compound	system	theory	remark	average inter-octahedral bond angle at the shared anions [degrees]	maximum angular distortion of the unit cell from 90° [degrees]
Ca$_{5}$Ti$_{4}$O$_{13}$ in the Ruddlesden-Popper structure	Cmc21, zero stress, ideal RP cell axes, a ≤ b	GGA-PBEsol	not checked against measurements	154.6	0.9